[r²SCAN] InCdSbS (R3m, rhombohedral), Cu replacing Cd (Cu_Cd), 1-in-7 replacement (remark: doubtful): substitution energy = 1.15 eV
[PET-MAD-S 1.6 (machine-learned potential)] Ga2PAs (P1), Ge substituting for Ga (site 3 of 4), under +2% of biaxial strain in the (010) plane ({110} on the underlying cubic axes), 1 in 16: substitution energy = 1.05 eV
[HSE] Al2NP (P-4m2, tetragonal), Ge replacing N (Ge_N), 1-in-8 replacement (remark: doubtful: it includes the strain energy of another functional's geometry): substitution energy = 2.77 eV
[r²SCAN] AuNi3O (Pm-3m, cubic), N replacing O (N_O), 1-in-7 replacement: substitution energy = 0.56 eV